Simulation summary

crystal	symmetry	system	theory	remark	E_vac − E_CBM [eV]
half-Heusler RhHfSb	F-43m	(1 0 0) surface, top layer a half-occupied layer of Rh, then HfSb, from the bulk band edges	r²SCAN	-	3.04
PdK2As2	Cmcm	(1 1 0) surface, top layer K, then As, from the bulk band edges	HSE	-	1.00
Ba7PdB6O18	R-3	(10-11) surface, top layer B, then O, from the bulk band edges	r²SCAN	-	3.75
alpha-HfNBr	-	(0 0 1) surface, top layer Br, then Hf, from the bulk band edges	HSE	-	3.59
C2H6KN4O4P	Fdd2	(1 1 0) surface, top layer H, then O, N, C (out of CH2), 2 H (out of CH2), H, ON, OH2, 2 N and O, from the bulk band edges	HSE	-	0.61
wurtz-stannite GaCd2AgSe4	Pmn2_1	(0 1 0) surface, top layer Cd2Se2, then GaSe, from the bulk band edges	HSE	-	4.78
Sn2IF3	Cmcm	(1 0 0) surface, top layer a half-occupied layer of Sn2IF3, then Sn2IF3, from the bulk band edges	r²SCAN	-	2.78
Pb3O3H2I2	C2/m	(1 0 0) surface, top layer I, then Pb, from the bulk band edges	r²SCAN	-	3.49
tetragonal HfSrO3	-	(1 1 0) surface, top layer O, then Hf2O2, from the bulk band edges	r²SCAN	-	1.37
ordered CuIn0.5Al0.5Se0.5S1.5	P1	(1 0 0) surface, top layer S, then In, from the bulk band edges	HSE	-	4.20
CoSm2BaO5	Immm	(0 1 3) surface, top layer O, then O and Sm, from the bulk band edges	r2SCAN+U	4f levels left out	1.75
SbAs3Se6	P2_1/m	(1 0 -1) surface, top layer Se, then As, Se and As, from the bulk band edges	HSE	-	4.38
Sr3NF3	Pm-3m	(1 0 0) surface, top layer SrF2, then Sr2NF, from the bulk band edges	HSE	-	0.23
La3SbO7	Cmcm	(1 0 0) surface, top layer La, then 3 O, from the bulk band edges	r²SCAN	-	-0.60
Ga2GeO4	Ama2	(1 0 0) surface, top layer a half-occupied layer of GeO, then O, from the bulk band edges	HSE	-	2.87
VBeLa3S7	P6_3	(10-10) surface, top layer La, then S, S and BeS, from the bulk band edges	r²SCAN	-	2.30